Calculated properties

rev-vdW-DF2 run on scission of surface-bound BHOH into surface-bound BH and OH on Mo(110) finished: B-O distance in the transition state (breaking bond) = 2.12 Å, magnitude of the transition state's imaginary frequency (rigid slab) = 299 cm-1, net Bader charge on the adsorbate in the transition state = -0.91 e, zero-point correction to the forward barrier = -0.06 eV
ωB97M-V//ωB97X-D3(BJ) run on gaseous Sn(SiMe3)Cl2, name: dichloro(trimethylsilyl)tin (remark: not checked against measurements) finished: adiabatic electron affinity = 2.80 eV
PBE0-D3(BJ) run on gaseous In(C5Me5) finished: dipole moment = 0.14 D, HOMO energy = -5.74 eV, calculated HOMO-LUMO gap = 5.17 eV, zero-point energy = 580.0 kJ/mol, standard entropy at 298 K = 474 J/(mol K), harmonic wavenumber of the strongest infrared band = 3031 cm-1
r2SCAN on PBEsol geometries run on orthorhombic titanium disilicide (TiSi2) in No. 63, vacancies created by randomly removing Ti atoms, 36% of Ti sites, equivalent to 12.1 per 100 total lattice sites (remark: a cell changed shape, which a film might not allow) finished: rough share of the projected density of states at the Fermi level (on Ti) = 67 %, rough share of the projected density of states at the Fermi level (on Si) = 33 %
HSE06-D3//r2SCAN+rVV10 run on CrO2Cl2 adsorbed on hydroxylated α-Al2O3(0001), with 15.3 bridging OH per nm², coverage 0.73 per nm², intact (remark: not checked against measurements; the gap nearly closes, so it's sensitive to the cell and method) finished: adsorption energy (negative if bound) = -0.57 eV
PBEsol (partly with r2SCAN force constants) + T-matrix and Boltzmann transport run on 4H-silicon carbide, boron in an interstitial position (B_i), 4H polytype, +3 charge state, defect concentration 1×10²⁰ cm⁻³, free-carrier scattering neglected, directionally averaged (remark: the same calculation in r2SCAN missed its lab check on dopants that give free carriers; the defect's scattering is probably a little low; from a small supercell, whose images affect the defect strongly) finished: lattice thermal conductivity at 300 K (free paths limited by boundaries to 20 nm) = 24.5 W/(m K), lattice thermal conductivity at 300 K (free paths limited by boundaries to 100 nm) = 58.5 W/(m K), lattice thermal conductivity at 300 K (free paths limited by boundaries to 1000 nm) = 145 W/(m K)
transition-state theory on ωB97M(2)//PBE0-D3(BJ) run on the gas-phase reaction Ta(NEt2)5 → TaH(NEt2)4 + EtN=CHMe (remark: not checked against measurements) finished: log10 of the high-pressure rate constant in s⁻¹ (200 °C) = -4.1, log10 of the high-pressure rate constant in s⁻¹ (300 °C) = -1.0, log10 of the high-pressure rate constant in s⁻¹ (400 °C) = 1.1
B2GP-PLYP-D3(BJ)//ωB97X-D3(BJ) run on gas-phase dissociative electron attachment e⁻ + IrCp(CO)(SMe2) → IrCp(CO)⁻ + Me2S (remark: not checked against measurements) finished: thermochemical threshold energy at 0 K = 0.68 eV
LAK + Boltzmann transport with a constant mean free path run on orthorhombic Cu4Sc3Si4 in No. 71, r²SCAN geometry, a < b < c setting (remark: not checked against measurements) finished: transverse orbital magnetoresistance Δρ/ρ (averaged over three axes, with field times mean free path at 100 T nm) = 1.1 %, transverse orbital magnetoresistance Δρ/ρ (averaged over three axes, with field times mean free path at 1000 T nm) = 31 %, longitudinal orbital magnetoresistance Δρ/ρ (averaged over three axes, with field times mean free path at 100 T nm) = 0.37 %, longitudinal orbital magnetoresistance Δρ/ρ (averaged over three axes, with field times mean free path at 1000 T nm) = 5.8 %
r2SCAN+rVV10 with HSE06 band edges run on h-boron nitride in No. 194, rhodium substitutional on boron (Rh_B), growth conditions chosen to minimise the dopant's formation energy, chemical potentials of 0 eV (Rh) and -1.77 eV (B) referenced to the elements (remark: not converged with the cell's size; not checked against measurements) finished: formation energy with Fermi level at valence band top (charge +1) = 4.36 eV, formation energy with Fermi level at valence band top (charge 0) = 5.75 eV, formation energy with Fermi level at valence band top (charge -1) = 9.52 eV, formation energy with Fermi level at valence band top (charge -2) = 14.26 eV, formation energy with Fermi level in mid gap = 5.75 eV
r2SCAN+rVV10 run on polar o-phase (Pca21) ZrO2 (101) film with 8 layers of metal ions and vacuum on both sides, P ∥ c, 2 H2O(ads) per face, 37 Å² cell (remark: not checked against measurements; it may have no barrier to the lower form; only metastable) finished: mean bond length of H2O bound to 1 cation (at the polarization's positive face) = 2.32 Å, mean Bader charge of H2O bound to 1 cation (at the polarization's positive face) = 0.01 e
ωB97X-D3(BJ) run on gaseous Mo(allyl)3⁻, singlet, anion of: tris(allyl)molybdenum finished: zero-point energy = 5.713 eV
ωB97M-V//ωB97X-D3(BJ) run on IrOBr + Br⁺ + 2e⁻ channel in the electron ionization of gas-phase IrOBr2 (remark: not checked against measurements; includes a large, rough spin-orbit shift) finished: thermochemical threshold energy at 0 K = 14.22 eV
DFT (r2SCAN) run on amorphous InGaZnO4 with a low mass density of 5.24 g cm⁻³, O atom (bonded to 2 Ga and 2 Zn; 3.98 Å from the defect) at interstitial H (charge -1; as a hydroxyl; nearest metals In at 2.4 Å, In at 2.5 Å, Zn at 2.6 Å, Zn at 2.8 Å and Ga at 3.1 Å) (remark: such values missed their lab check; a learned potential made the glass; metals trap two of the electrons, and in HSE06 such forms are almost never as stable as charge +1; includes a lasting rearrangement of the glass) finished: quadrupole coupling C_Q of ¹⁷O = 2.65 MHz, field-gradient asymmetry η = 0.56
LAK on r2SCAN geometries run on amorphous oxide with a metal composition of In:Ga:Zn = 1:1:4, Zn atom (bonded to 4 O at 1.90 to 2.09 Å), quenched sample no. 1, free of defects (remark: such values missed their lab check; a learned potential made the glass; the sign means little, as η is near 1) finished: quadrupole coupling C_Q of ⁶⁷Zn = 22.4 MHz
scalar-relativistic r2SCAN run on He + Ge system (two neutral atoms in free space), lowest electronic state found, positive when Ge carries the partial positive charge finished: dipole moment (0.07 Å apart) = -0.74 D, dipole moment (0.1 Å apart) = -0.64 D, dipole moment (0.125 Å apart) = -0.56 D, dipole moment (0.15 Å apart) = -0.56 D, dipole moment (0.2 Å apart) = -0.68 D, dipole moment (0.25 Å apart) = -0.84 D